Simulation summary

Pd2GeSi (P2_1/m, #11), fixed Ni2GeSi cell by PBEsol → DOS near EF (about ±0.2 eV) 0.185 states/eV per atom
ZrTi3Si3Ge (Pm), +1.2% biaxial strain in the (001) plane by r2SCAN → DOS near EF (about ±0.2 eV) 0.276 states/eV per atom, ΔE vs. the undeformed cell 3.677 meV/atom, average in-plane stress (σxx + σyy)/2 (tensile > 0) 3.217 GPa
Ru7Co intermetallic (Pmmm, #47) by r2SCAN → DOS near EF (about ±0.2 eV) 1.077 states/eV per atom, electron spin polarization in an energy window around EF -9.92 %, maximum local spin moment 1.835 μB
HfNb2N3 (P-3m1), on the lattice of HfZr2N3 by PBE+rVV10L → DOS near EF (about ±0.2 eV) 0.479 states/eV per atom
TiSe2 (titanium selenide), ultrathin sheet, fixed TiS2 cell by r2SCAN → DOS near EF (about ±0.2 eV) 0.268 states/eV per atom
ScCoTeSe (P3m1, #156) by r2SCAN → DOS near EF (about ±0.2 eV) 0.744 states/eV per atom, ⟨vF⟩ 2.876 10⁵ m/s
Sn2SbAuSe5 (P3m1) by PBE → DOS near EF (about ±0.2 eV) 0.444 states/eV per atom
TiHfCN (P3m1, #156) by PBEsol → DOS near EF (about ±0.2 eV) 0.565 states/eV per atom, ⟨vF⟩ 3.193 10⁵ m/s, unscreened plasma energy averaged over polarisation directions 4.044 eV, ab-plane unscreened plasma frequency 3.692 eV, Drude plasma energy ħω_p along the c axis 4.670 eV, directionally averaged resistivity–mean free path product 11.34 10⁻¹⁶ Ω m²